First-principles data

Sn2RuLa6(10-10) slab (space group P-62m, #189), 7.3 Å slab / PBEsol / work function φ: 2.96 eV